1. (110) Sc₈AgGa₂ surface (#12), 8.9 Å film: LDA calculated band gap 0.0 eV
2. cation-ordered rocksalt Li₃NbO₄, Ni_Li defect, 1 in 12: LDA+U total magnetization of the cell 1 Bohr magnetons, maximum site-projected spin moment 0.987 Bohr magnetons